| Crystal | Space group | Functional | Calculated least direct gap [eV] |
|---|---|---|---|
| GeSi2O6 | I-42d | DFT-HSE06 | 7.03 |